An O atom (bonded to 1 In, 1 Ga and 1 Zn; 3.46 Å from the defect) at an O vacancy (charge +2; the missing O was bonded to 2 Ga and 1 Zn; nearest metals Ga at 2.1 Å, Ga at 2.7 Å, Zn at 2.7 Å, Ga at 3.4 Å and Zn at 3.9 Å) in amorphous InGaZnO4 (cooled at 270 K/ps) was studied in r²SCAN (remark: such values missed their lab check; a learned potential made the glass; the sign means little, as η is near 1), where its quadrupole coupling C_Q of ¹⁷O equals -2.42 MHz and its field-gradient asymmetry η equals 0.98.